Calculations on the (001) surface plane of CoNi2Sn4 [#12] (10.0 Å thick film) with GGA-PBEsol yield a surface energy γ of 1.02 J/m2. Calculations on the (11-20) surface of CsLuTe2 [P63/mmc] (6.6 Å film) with r²SCAN yield a surface energy γ of 0.44 J/m2. Calculations on the (101) surface of Sc5PtIn4 [P4/mmm] (9.6 Å film) with SG4 (remark: doubtful: it includes the strain energy of another functional's geometry) yield a surface energy γ of 1.45 J/m2. Calculations on the (100) surface plane of BaIn2Ir4Sn4 [#121] (10.6 Å thick film) with BLYP (remark: doubtful: it includes the strain energy of another functional's geometry) yield a surface energy γ of 1.04 J/m2.